Calculated properties

Formula	Case	Theory	Remark	¹⁷O NQCC [MHz]	Voronoi atomic spin population ρ [electrons]
monoclinic hafnium(IV) oxide	complex of tungsten incorporated on the hafnium sublattice and carbon incorporated on the oxygen sublattice, charge +1, spin 1/2, on the O site with 4 Hf at a mean 2.20 Å, about C1 symmetry, nucleus: O with 1 W at 1.96 Å and 2 Hf at 2.15 to 2.16 Å, 2.62 Å from the atom with the most spin	r2SCAN on HSE06 geometries	this charge is never the stable one	-2.92	0.030